Computed values

Zr4Ni2N (Fd-3m), Ti_Zr (6-fold site), sublattice concentration 1/16
functional: r2SCAN meta-GGA
cell length a: 12.12 Å
average nearest-neighbor distance at the 6-coordinate dopant site: 2.557 Å
lattice volume change on a per-atom basis: -1.475 %

Ga2CS (P3m1), under +2% of biaxial strain in the (0001) plane (on the ordered crystal's own axes)
functional: HSE06+D3(BJ)
calculated largest energy gap near the Fermi level: 1.946 eV
calculated highest occupied to lowest unoccupied eigenvalue gap: 1.946 eV

Zr3PtS4Te4 (Pm), neutral Pt-on-Zr antisite (site 1 of 3), 24-atom cell
functional: r²SCAN+rVV10
DOS near EF (about ±0.4 eV): 0.174 states/eV per atom

Mo2CrN3 (P-6m2), V_Mo^×, 24-atom supercell, referenced to the pure elements
functional: DFT (PBEsol)
formation energy: 0.7 eV